Simulation summary

With DFT-r2SCAN, we obtain for the neutral point defect N_i in tetragonal Ca3LaSn12 (No. 123) (32-atom cell, chemical potentials of the pure elements) a formation energy of 0.87 eV.
Calculations on the neutral point defect V_O (next to 1 Pt and 2 Sn) in a sheet of O6Pt2Sn (27-atom cell, chemical potentials of the pure elements) with GAM (remark: doubtful: it includes the strain energy of another functional's geometry) yield a formation energy of 2.57 eV.